compound & case & theory & remark & result \\
\hline
As vacancy close to the GaAs(110)/HfO$_2$ interface & 0.9 Å into the GaAs from interface 1, the upper (110) face of GaAs against HfO$_2$, site bonded to 3 Ga + 1 Hf & HISS & one site in one model; a metastable level in HSE06; includes a wider rearrangement of the stack; the defect moves or rebonds away from this site; not converged with the cell's size; the same calculation in HSE06 missed its lab check & -1/-2 CTL relative to the GaAs VBM 1.40 eV \\
V_O with 2 H added near the interface of Al$_2$O$_3$ on Ga-terminated GaAs(001) & 0.1 Å into the amorphous Al2O3 from interface 1, the upper cation-terminated (001) face of GaAs against Al2O3 & r²SCAN & one site in one model; one charge is only metastable; the passivant doesn't stay bonded at the defect; includes a wider rearrangement of the stack; the same calculation in HSE06 missed its lab check & +3/+2 CTL relative to the GaAs VBM -0.24 eV \\